DFT results

diamond cubic Si in Fd-3m, Pd on Si's site, charge -1, spin 1/2, about C1 symmetry, nucleus: Pd with 4 Si at 2.31 to 2.36 Å, part of the defect and with the most spin by HSE06 (remark: transition-metal guests' couplings missed their lab check; not the lowest state that a search found; the ground state is unsure; the orbital term is left out, and may be large) => axial ¹⁰⁵Pd hyperfine coupling b (A∥ = a + 2b) -21.8 MHz